[PBEsol] hexagonal AlVScC [P-6m2], uniaxial [11-20] strain of -1%: length of lattice vector c = 13.98 Å, D_calc = 4.051 g/cm³, average nearest-neighbour interatomic distance = 2.279 Å, shortest bond length from V to its first coordination sphere = 2.018 Å, maximum first-shell V–neighbour separation r_max = 2.031 Å, ⟨ε⊥⟩ = 0.225 %
[r2SCAN] tetragonal barium titanium oxide, +1% (100) biaxial strain: length of lattice vector c = 4.155 Å, D_calc = 5.889 g/cm³, average nearest-neighbour interatomic distance = 2.083 Å, shortest bond length from O to its first coordination sphere = 1.812 Å, maximum first-shell O–neighbour separation r_max = 2.013 Å, ε⊥ (normal to the (100) plane) = -0.697 % [expt.: unstrained BaTiO3 (P4mm): density = 5.9 g/cm³; unstrained BaTiO3 (tetragonal perovskite, P4mm): a = 3.98, c = 4.01 Å (298 K)]